DFT results

[r2SCAN+U] MnO6Ti2Zn (space group R3): maximum spin moment within an atomic sphere = 4.15 Bohr magnetons
[r2SCAN+U] Co4Cs7F15 (space group P21/c): maximum spin moment within an atomic sphere = 2.61 Bohr magnetons, altermagnetic stabilisation energy, min E_other − min E_AM = -3.6 meV per magnetic atom
[r2SCAN+U] Cu2F2O (space group Fddd): maximum spin moment within an atomic sphere = 0.72 Bohr magnetons, altermagnetic stabilisation energy, min E_other − min E_AM = -5.1 meV per magnetic atom
[DFT-r2SCAN] C4MoSc3 (space group Immm): maximum spin moment within an atomic sphere = 0.36 Bohr magnetons